SnSr2Ba2S5 in P1, No. 1, P1 atomic arrangement with 56% mixed pairs / DFT (LDA) (remark: doubtful: it includes the strain energy of another functional's geometry) / energy relative to the Cm order -6.101 meV/atom
TaZr3Ge2 in P-3m1, No. 164 / SG4 / density of states within about 0.2 eV of the Fermi level 0.604 states/eV per atom